DFT results

According to r²SCAN, orthorhombic strontium yttrium copper selenide SrYCuSe3 (space group Cmcm) has a total (electronic + ionic) dielectric constant of 15.2.